TASK run on S_O near the a-Al2O3/monolayer MoS2 interface, d = 1.4 Å from interface 1 into a-Al2O3, local coordination 3 × Al (remark: one site in one model; shallow levels aren't counted) finished: stable charge across the gap of monolayer MoS2 = 0.00 e